Formula & Symmetry & Case & Method & Remark & Result \\
\hline
Mo(110), with half a layer of O in threefold hollows (2×1) & - & band of the antisymmetric deformation of CH3 bonded to N (3 modes per cell) at the reacting site after the step SiMe3(NMe2) → SiMe3* + NMe2*, 1.1 nm² cell & r2SCAN+rVV10 & such values missed their lab check in r2SCAN+rVV10; the product may have lower forms & harmonic band position averaged over modes with intensities as weights 1476 cm^-1; harmonic vibrational frequency upon H-to-D isotopic substitution 1058 cm^-1 \\
monoclinic HfO2 & - & indium incorporated on the hafnium sublattice paired with nitrogen incorporated on the oxygen sublattice (InHf–NO), charge +1, spin 1/2, on the O site with 3 Hf at a mean 2.08 Å, about C1 symmetry, nucleus: O with 1 N at 1.39 Å and 3 Hf at 2.24 to 2.29 Å, 1.39 Å from the atom with the most spin & hybrid DFT (HSE06) & - & a_iso(¹⁷O) -12.7 MHz; axial component of the ¹⁷O hyperfine tensor, (A∥ − A_iso)/2 -21.1 MHz; ¹⁷O nuclear quadrupole coupling e²Qq/h -11.6 MHz; η_EFG 0.49; net unpaired spin inside the atomic Voronoi polyhedron 0.112 electrons; integrated s spin density inside the atomic PAW sphere 0.002 electrons \\
amorphous SiO2 with 1.4 free OH groups per square nanometre & - & reaction Si* + 2 Ga(CH3)3(g) → [2 Ga in Si's place, with 2 CH3 adsorbed]* + Si(CH3)4(g) at a top Si atom (originally bonded to 4 O), cell area 1.45 nm² & RPBE//r2SCAN+rVV10 & not checked against measurements; a state may be metastable; another Si also takes a fifth neighbour, which the equation doesn't show; one patch of a glass that a learned potential made; the site is in a strained three-membered ring; the surface is metastable, as it has a lower form & ΔE of the conversion reaction -0.45 eV \\
reaction Ru(C6H6)(chd)* → Ru(cyclo[CH2CHCHCHCHCH])(C6H6)* + H* on Ru(10-15) precovered with 1.2 chd per nm² & - & 1.69 nm² cell, chd: 1,3-cyclohexadiene & rev-vdW-DF2 & this method missed its lab check on clean surfaces' barriers; DFT didn't follow the whole path; the clean surface's value is doubtful & change in transition-state energy from the clean surface, with both energies relative to the gas 0.75 eV \\
breaking of the Si-O bond in a cluster model of SiO2, Si(OSiH3)3-OSiH3, by H3PO4 with H3O⁺ participation in the aqueous phase & - & associative alternative to the most favorable pathway found, 1 M etchant as a preformed complex, 3 added explicit waters & ωB97M-V/SMD//B3LYP-D4 & this method missed its lab check & Gibbs free energy barrier at 25 °C (largest rise from the reactants or any preceding minimum) 81.3 kJ mol⁻¹ \\
diamond(100)-(2×1), with one F on each dimer atom & - & etch step F(g) → F (on the site's own C), with the surface's C-C parted (the first reaction of F• near the C-C back bond of (*C)2(*CF)CF), 1.01 nm² cell & transition-state theory on rev-vdW-DF2//r2SCAN+rVV10 & r2SCAN+rVV10 missed its lab check on barriers; another bond may react more easily; semilocal DFT tends to lower or remove radicals' barriers & log10 of the rate of passing over the activation barrier in s⁻¹ per available site, gas reactant at 1 Torr, 25 °C -30.3; log10 of the rate of passing over the activation barrier in s⁻¹ per available site, gas reactant at 1 Torr, 250 °C -15.7; log10 of the rate of passing over the activation barrier in s⁻¹ per available site, gas reactant at 1 Torr, 600 °C -7.9; log10 of the unimolecular rate constant in s⁻¹ at 25 °C, adsorbed state to transition state -25.2; log10 of the unimolecular rate constant in s⁻¹ at 250 °C, adsorbed state to transition state -9.6 \\
F adsorbed on clean Si(111)-2×2 (adatom and rest-atom structure), 5.2 atoms/nm² & - & removal of one surface atom as SiF2(g), cell area 1.53 nm² & RPBE//r2SCAN+rVV10 & not checked against measurements; a rebuilt layer, which a real surface needn't reach; an upper bound & lowest-energy removal cost among the sites examined, any ligands taken off the surface 2.00 eV \\
the reaction SiBrCl2* → SiBrCl* + Cl* on Si-terminated Mo5Si3(110) & - & - & RPBE//rev-vdW-DF2 & not checked against measurements & reaction energy relative to isolated adsorbed species, without coadsorbate interactions -0.82 eV \\
aqueous cleavage of the Si-O bond of SiH(SiH3)2-OH (a cluster model of silicon) by water (helped by H3PO4) & - & 3 added explicit waters, c(etchant) = 1 mol/L, along the associative path & LC-ωPBE-D3(BJ)/SMD//B3LYP-D4 & this method missed its lab check & G_rel of the reactant complex (RC) at 25 °C, with the infinitely separated reactants set to zero 10.7 kJ mol⁻¹; free energy of TS1 (Si–O formation with H transfer) relative to the isolated reactants at 25 °C 57.6 kJ mol⁻¹; ΔGIM relative to the sum of the isolated reactants (adduct intermediate, T = 25 °C) 57.1 kJ mol⁻¹; Gibbs energy ΔG of the post-reactive complex relative to the reactants at infinite separation (25 °C) 18.1 kJ mol⁻¹ \\
Ge(111) with a monolayer of Br (one on each outermost Ge atom) & - & etch step Br2(g) → Br (on a further Br) + Br (on the site's neighbour Br and a further Br), with none of the surface's bonds parted (the first reaction of Br2 near the Ge-Ge back bond of (*Ge)3GeBr), in-plane cell area of 1.25 nm² & HSE06-D3(BJ)//r2SCAN+rVV10 & not checked against measurements & reactant adsorption energy (negative if bound) -0.25 eV; E(product) − E(separated reactants) 1.75 eV \\
(111) surface of iridium with 25% of its fcc hollows occupied by oxygen in a 2×2 superstructure & - & F atom (bonded to C; one of 6 alike) of intact adsorbed hexafluoroacetylacetone (enol), adsorption density 0.98 nm⁻² & PBEsol ΔSCF on r2SCAN+rVV10 geometries & not checked against measurements; a bond of the surface opens & core-level F 1s binding-energy shift (relative to F bonded to C in gaseous Hhfac, a mean over 6 such atoms, after adding the adsorbate-free surface's work function) -1.91 eV \\
amorphous indium-gallium oxide (1:1 In:Ga) & - & O atom (neighbours Ga at 1.93 Å (which has 6 O), In at 2.09 Å (5 O), In at 2.12 Å (6 O)), no defects, quench #5, broadening = 1 eV, energy calibrated to expt. ZnO peak & LAK with a full core hole on r2SCAN geometries & not checked against measurements; a learned potential made the glass & O K-edge absorption cross section at the 1st of 2 peaks 0.82 Mb; peak absorption cross section at the oxygen K edge (2nd peak out of 2) 0.71 Mb \\
β-Ga2O3 & C2/m & Ti on Ga's site next to a vacancy of Ga, in its lowest form at each charge & hybrid DFT (HSE06) & not checked against measurements & V_rel (q = 0) -3.2 Å³ \\
θ-Al2O3 & #12 & nitrogen incorporated on the oxygen sublattice paired with the hydrogen interstitial (N_O–H_i), charge -1, spin 1/2, on the O site with 3 Al at a mean 1.83 Å, about Cs symmetry, nucleus: Al with 6 O at 1.78 to 2.03 Å, 4.69 Å from the atom with the most spin & r2SCAN on HSE06 geometries & this charge is never the stable one; the isotropic part lacks core polarization & isotropic component of the aluminum-27 hyperfine interaction 78.5 MHz; b(²⁷Al) = (A∥ − A_iso)/2 2.46 MHz \\
ordered Hf0.5Zr0.5O2 & #7 & fluorine incorporated on the oxygen sublattice paired with yttrium incorporated on the hafnium sublattice (FO–YHf), 0 charge state, polar o-phase, Hf and Zr ordered on alternate (001) planes, O site with O–Hf = 2.04–2.13 Å (×2) and O–Zr = 2.17 Å (×1) & DFT (r2SCAN) & - & Bader charge of one O atom 4.9 Å from the defect center -1.33 e \\
NH2NH on Rh(211) in the presence of preadsorbed EtCp (1.7 ligands/nm²) & - & A = 1.78 nm² & optB88-vdW//rev-vdW-DF2 & the same calculation in rev-vdW-DF2 missed its lab check on clean surfaces & formation energy referenced to gas-phase NH3 and H2 0.52 eV \\
zincblende InP & - & silicon incorporated on the indium sublattice paired with the indium vacancy (SiIn–VIn), charge -1, spin 1/2, about C1 symmetry, nucleus: P with 3 In at 2.55 to 2.56 Å, with the most spin & hybrid DFT (HSE06) & the isotropic part lacks core polarization & ³¹P principal hyperfine coupling constant (smallest in magnitude) 85.7 MHz; middle principal phosphorus-31 HFC value by magnitude 86.2 MHz; largest-magnitude eigenvalue of A(³¹P) 795 MHz \\
tetragonal P42/nmc phase of HfO2 with selenium on 3.12% of the anion sites & - & relaxed lattice, Hf32O62Se2 simulation cell & DFT (PBEsol) & the same calculation in r2SCAN+rVV10 missed its lab check; the tetragonal cell is distorted, and is tetragonal only on average & ⟨ε^S⟩, static relative permittivity 28.5; smallest principal value of εr^S (static) 20.4; middle eigenvalue of the static dielectric tensor at fixed strain 30.6; largest principal static dielectric constant at fixed strain 34.5 \\
reaction CO* → C* + O* on Al/Co-terminated CoAl(110) precovered with 6.6 O per nm² & - & A = 0.91 nm² & harmonic transition-state theory on RPBE//rev-vdW-DF2 & the program warned about an electronic state & lg(k_fwd/s⁻¹) at 200 °C -7.5; lg(k_fwd/s⁻¹) at 300 °C -4.1; lg(k_fwd/s⁻¹) at 400 °C -1.7 \\
near-interface Sb_Si in the Si4O5N2/Si(001) system & - & a-Si4O5N2 side, 1.2 Å from interface 2, local coordination 1 N + 3 O & hybrid DFT (HSE06) & one site in one model; not converged with the cell's size; this method missed its lab check & +1/0 trap level above the silicon valence band edge 0.85 eV; CTL (+1/0) depth below the Si CBM 0.27 eV; defect level (+1/0) above EV of a-Si4O5N2 3.10 eV; thermodynamic transition level (+1/0), energy below the conduction band minimum of amorphous Si4O5N2 2.90 eV; 0/-1 trap level above the silicon valence band edge 1.03 eV; CTL (0/-1) depth below the Si CBM 0.10 eV \\
C dangling bond (backed by three Si) with added OH near the interface of Al2O3 on 4H-SiC(0001) & - & 1.0 Å inside 4H-SiC from interface 2, Al2O3/4H-SiC on the (000-1) C face & HISS & one site in one model; the site was built around H, so may be tight; a lower structure may be missing; includes a wider rearrangement of the stack; involves a charge that breaks a bond of the interface's own; its depth differs with its charge; not checked against measurements & binding energy with respect to a gas-phase OH radical, positive when bound, with charge q = -1 before and after 2.96 eV; binding energy (positive if bound) relative to a free OH radical (Fermi level at mid-gap of 4H-SiC) 4.43 eV \\
cleavage of the B–O bond in the borosilicate glass model cluster B(OH)2-OSi(OH)3 by aqueous H3PO4 & - & 4 added explicit waters, c(etchant) = 1 mol/L, along the associative path & PBE0-D3(BJ)/SMD//B3LYP-D4 & this method missed its lab check & Gibbs energy ΔG of the post-reactive complex relative to the reactants at infinite separation (25 °C) 31.1 kJ mol⁻¹ \\
transition state for the gas-phase protolysis reaction TaH2I3 + H2 → TaH3I2 + HI & - & singlet PES & ωB97X-D3(BJ) & - & imaginary frequency magnitude 639 cm^-1; net charge of the first reactant fragment from Hirshfeld population analysis 0.02 e \\
the gas-phase dissociative ionization e⁻ + ZnCpCl → ZnCp⁺ + Cl + 2 e⁻ & - & - & CCSD(T)//ωB97X-D3(BJ) & not checked against measurements & 0 K thermochemical threshold energy 11.89 eV \\